## AlN, magnesium–vacancy complex (Mg(Al)–V(Al)), charge 0, spin 1, about Cs symmetry, nucleus: Al with 4 N at 1.87 to 1.88 Å, 3.81 Å from the atom with the most spin, mean of 2 alike
DFT-HSE06 results
remark: the ground state is unsure; may be spin-contaminated
²⁷Al quadrupolar coupling constant: 3.30 MHz
electric field gradient asymmetry parameter: 0.68
integrated spin magnetization in the atom's Voronoi volume: 0.001 electrons
l = 0 projected spin population in the atom's PAW sphere: -0.003 electrons
p-projected spin magnetization within the atom's PAW sphere: -0.005 electrons
d-orbital spin population in the atom's PAW sphere: 0.005 electrons

## α-Al2O3 (R-3c), Mg on Al's site next to Zr on Al's site, charge -1, spin 1/2, about C1 symmetry, nucleus: Al with 6 O at 1.80 to 2.00 Å, 3.27 Å from the atom with the most spin
PBEsol on HSE06 geometries results
²⁷Al quadrupolar coupling constant: -4.24 MHz
integrated spin magnetization in the atom's Voronoi volume: 0.007 electrons